[r2SCAN meta-GGA] triclinic GaNpU (No. 2), 237Np Mössbauer spectroscopy: isomer shift at Np nuclei (NpAl2 standard) = -12 mm/s
[HSE06 hybrid DFT] Rb3U2O5F2 (Cmcm): largest absolute integrated magnetization in any U atomic sphere = 1.68 μ_B
[r2SCAN meta-GGA] tetragonal GaCu3Sr2Ge4 (No. 115): dNN(Cu–Ge) = 2.47 Å, dNN(Ga–Ge) = 2.57 Å, dNN(Sr–Ge) = 3.22 Å
[r2SCAN+rVV10] monoclinic AgCuK4Sb2 (No. 12): ΔE_hull = 16 meV atom⁻¹, cohesion energy = 2.51 eV atom⁻¹, density = 3.65 g/cm^3, formation energy E_f calculated with spin–orbit coupling (SOC) = -0.434 eV atom⁻¹
[r2SCAN meta-GGA] hexagonal InScS2 (No. 194): electron eff. mass (ab plane) = 0.48 m_0, electron effective mass along the c axis = 0.72 m_0
[r2SCAN+U] monoclinic CrMn2Li5O8 (No. 12): CBM effective mass = 3.90 m_0
[r2SCAN meta-GGA] monoclinic CaTeO3 (No. 14): C11 = 29.6 GPa, C12 = 16.1 GPa, C13 = 14.8 GPa, C22 = 98.9 GPa, C23 = 17.8 GPa, C33 = 75.2 GPa
[r2SCAN+rVV10 shifted to the HSE06 gap] Cs4ZrO4 (P21/c): RI (long-wavelength limit) = 1.79, optical permittivity ε_opt = 3.21, refractive index at a wavelength of 589 nm = 1.82, Δn(λ → ∞) = 0.012, birefringence (λ = 589 nm) = 0.013, Abbe value = 36
[r2SCAN+U] trigonal CoNiMgF6 (No. 163): mean Ni spin magnetic moment including the spin polarization it induces = 2 μ_B, mean Co spin magnetic moment including the spin polarization it induces = 3 μ_B
[r2SCAN+rVV10] monoclinic UPb2Tl2Se6 (No. 12): average atomic basin volume of thallium from Bader analysis = 31.5 Å^3, average atomic basin volume of lead from Bader analysis = 25.8 Å^3, average atomic basin volume of uranium from Bader analysis = 19.0 Å^3, average atomic basin volume of selenium from Bader analysis = 34.6 Å^3
[r2SCAN meta-GGA] VNi2B4 (Immm): shear modulus μ = 161 GPa, Young's modulus = 406 GPa, Poisson's ratio = 0.26, density = 6.38 g/cm^3, bulk modulus −V(∂P/∂V) = 281 GPa, universal anisotropic index = 0.16
[r2SCAN meta-GGA] Mn2Ni5Sn (Pbam): dNN(Mn–Ni) = 2.45 Å, closest Ni–Ni contact distance = 2.53 Å, dNN(Ni–Sn) = 2.57 Å